Calculated properties

According to r2SCAN+rVV10, a free-standing slab model of the (110) surface of polar orthorhombic Pmn2_1 HfO2 containing 5 cation layers (Miller indices referred to a 3.4 × 5.1 × 3.8 Å cell, under +1.5% biaxial strain, clean surfaces) (remark: not checked against measurements; the k-mesh can miss a band edge) has an ionisation energy (mean of both faces) of 7.13 eV, an electron affinity (mean of both faces) of 3.08 eV and a computed band gap (counting any surface states) of 4.05 eV.

According to rev-vdW-DF2, Ni(Me-amd) adsorbed on Al/Ni-terminated NiAl(110) precovered with 5.3 Al(CH3) per nm² (0.94 nm² cell, Me-amd: N,N'-dimethylacetamidinate) (remark: an adsorbed state may be short-lived) has a shortest bond from adsorbate Ni to surface Al of 2.31 Å, a shortest bond from adsorbate Ni to surface Ni of 2.63 Å, a shortest bond from adsorbate N to surface Al of 2.04 Å, a shortest bond from adsorbate N to surface Ni of 2.07 Å, a Ni-N bond length within the adsorbate of 1.94 Å and a longest C-N bond length within the adsorbate of 1.49 Å.

According to r2SCAN-D4//PBE0-D3(BJ), the gas-phase reaction Sr(C5Me5)2 + NH3 → Sr(C5Me5)(NH2) + C5Me5H (remark: not checked against measurements; the saddle lies below the separated products; the barrier from the reactants' complex may be much higher) has an activation enthalpy at 298 K (one step, from separated reactants) of 44.5 kJ/mol.

At the RPBE//r2SCAN+rVV10 level, the reaction Zn (adatom) + Ga (top layer) → Zn (top layer) + Ga (adatom) (incorporation of an adatom) on unpassivated clean GaN(10-10) surface (A = 1.32 nm² per surface cell) (remark: not checked against measurements) shows an incorporation energy (negative if favourable) of -0.15 eV.

At the B3LYP-D4/C-PCM level, the first transition state in the aqueous cleavage of the Si-O bond of Si(OH)3-OB(OH)2 (a cluster model of borosilicate glass) by HF2⁻ (3 further explicit waters, etchant at 1 mol/L, associative path; at this point: Si-F forms) shows a Si-O distance (bond to the leaving group) of 1.659 Å, a magnitude of the imaginary frequency of 159 cm-1, a Si-F distance (forming bond) of 2.184 Å and an angle between the forming bond and the bond to the leaving group of 176 degrees.

According to RPBE, an isolated Rh adatom at an Bi-alloyed B-type step edge on Rh(111) (Bi in alternate edge sites) (remark: the same calculation in r2SCAN+rVV10 missed its lab check on barriers; the added element's arrangement is assumed) has a hopping barrier on the upper terrace of 0.167 eV.

At the r2SCAN level, a Ga atom (neighbours O at 1.81, 1.85, 1.86 and 1.92 Å; nearest metal Ga at 2.90 Å; 4.75 Å from the defect) at an O vacancy (charge +1; the missing O was bonded to 1 In, 2 Ga and 1 Zn; nearest metals In at 2.1 Å, Ga at 2.4 Å, Zn at 2.6 Å, Ga at 2.8 Å and Zn at 3.2 Å) in amorphous In-Ga-Zn-O (In:Ga:Zn = 1:4:1) (remark: a learned potential made the glass; this form is never the stable one in HSE06) shows a net s spin on the atom (in its PAW sphere) of 0.005 electrons, a net p spin on the atom (in its PAW sphere) of 0.004 electrons and a net d spin on the atom (in its PAW sphere) of 0.000 electrons.

According to HSE06-D3(BJ)//r2SCAN+rVV10, the reaction Mo(C6H6)* + H2 → MoH(C6H6)* + H* (with that H on an atom that held the fragment) on amorphous Al2O3 substrate (OH coverage 7.2 nm⁻²) on which Mo(C6H6)2 has reacted to give surface-bound Mo(C6H6) and free C6H6 (A = 1.11 nm² per cell) (remark: not checked against measurements; a lower path may exist; one patch of a glass that a learned potential made; the precursor's own reaction is doubtful; the saddle may be that of another motion; the slab has a lower form) has an activation barrier (from the adsorbed state) of 2.15 eV and a transition-state energy (relative to the separated reactants) of 1.75 eV.

According to rev-vdW-DF2, the band of the free N-H stretch of hydrogen-bonded NH2 bonded to Al (one mode per cell) at the reacting site after the step N-H* + HfCl4 → N-HfCl3* + HCl on AlN(10-10) with NH2 and H coadsorbed one per site on all first-layer Al and N atoms respectively (in-plane cell area of 0.9 nm²) (remark: the product may have lower forms) has a harmonic wavenumber of 3463 cm-1.

At the PBEsol on rescaled r2SCAN geometries (VASP) level, substitutional Ca on the In site at the (111) intrinsic stacking fault in InAs in #216 (charge state -1, relative to its bulk site on the lower-energy side of the polar fault) (remark: not checked against measurements; uncertain by about 0.005 eV from the potential step across the fault) shows a site energy (0.4 Å from the fault's middle towards the cation face, in hexagonal stacking) of -0.073 eV and a site energy (3.1 Å from the fault's middle towards the anion face, in hexagonal stacking) of -0.049 eV.

At the HSE06 ΔSCF on r2SCAN geometries level, an In atom (neighbours O at 2.10, 2.13, 2.14, 2.28 and 2.37 Å; H at 1.91 Å; nearest metal Ga at 3.04 Å; 1.91 Å from the defect) at an O vacancy holding one H (charge -1; as H on metal; the missing O was bonded to 3 In and 1 Zn; nearest metals In at 2.2 Å, In at 2.2 Å, Zn at 2.3 Å, In at 2.3 Å and Ga at 3.2 Å) in amorphous In-Ga-Zn oxide (In:Ga:Zn = 4:2:3) (remark: not checked against measurements; a learned potential made the glass; it may ionize in a larger cell; metals trap two of the electrons, and in HSE06 such forms are almost never as stable as charge +1; without the cell's charged background, about 0.2 eV higher per unit of positive charge) shows a core-level In 3d binding-energy shift (relative to its element's mean in the defect-free film) of 0.19 eV.

According to PBE0-D3(BJ)/SMD//B3LYP-D4, the attack of the F⁻ ion on Si(SiH3)3–Cl (a cluster mimicking halogen-etched silicon) with Si–Cl bond cleavage under aqueous conditions (2 extra explicit H2O, [etchant] = 1 M, associative pathway) (remark: this method missed its lab check; no saddle was found, so a constrained structure stands in for it; in ωB97M-V/SMD it lies below a neighboring minimum, so is no barrier from that side) has a Gibbs energy of the first transition state relative to the separated reactants (Si-F forms, 25 °C) of 28.2 kJ/mol.

According to r2SCAN, La3Ni4Si4 in Immm (r2SCAN structure, axes a < b < c) has a mean Fermi velocity of 3.46 ×10⁵ m/s.

At the transition-state theory on r2SCAN+rVV10 level, the reaction [C2H2N3]* + Ru(tmm)(CO)3 → [C2H2N3]Ru(tmm)(CO)2* + CO (Ru(tmm)(CO)3 = tricarbonyl(trimethylenemethane)ruthenium) at a full inhibitor layer of 1,2,4-triazole (bound by triazole + OH* → C2H2N3* + H2O; 3.4 per nm²), less one molecule per cell, on amorphous SiO2 with 4.1×10¹⁴ OH/cm² (A = 1.45 nm², P = 10 Pa) (remark: not checked against measurements; from a constrained structure, not a true saddle; one patch of a glass that a learned potential made; the slab has a lower form; with estimated vibrations) shows a Arrhenius activation energy of the reaction from the adsorbed state (250 °C) of 1.91 eV, a log10 of the prefactor of the reaction from the adsorbed state in s⁻¹ (250 °C) of 12.8, a log10 of the rate constant of the reaction from the adsorbed state in s⁻¹ (250 °C) of -5.6, a log10 of the reverse rate constant in s⁻¹ (250 °C) of 4.4 and a log10 of the reaction probability per collision (250 °C) of -17.8.

According to PBEsol, GaN (wurtzite), Lu content 16.7% of cation sites (film orientation (0001), -3% biaxial strain, single quasi-random Ga40Lu8N48 supercell, lowest unconstrained path located for switching 48 formula units) (remark: not checked against measurements) has a switching barrier of 104.9 meV per formula unit.

At the ωB97X-D3(BJ) level, gaseous BH(CH3)2 shows a dipole moment of 0.48 D.